Calculated properties

crystal  symmetry  system  method  remark  result  measured
dibarium trisilicate  P21/c, #14  -  PBEsol+D3(BJ)  doubtful: it includes the strain energy of another functional's geometry  enthalpy of formation -3.08 eV per atom  formation enthalpy = -1000.2 kcal/mol, or -3.3364 eV/atom (298 K)
Ga6Ti5Hf  Immm, #71  -  HISS  -  computed band gap Eg 0.00 eV  -
PtRh9Ir2  P4/mmm, #123  V_Rh^{0} defect (site 4 of 4), 48-atom cell, μi = μi(pure element)  r2SCAN  -  defect formation enthalpy ΔHf 1.61 eV  -
Al6CuRu3  Amm2, #38  -  PBEsol  -  θD^el 502.3 K  -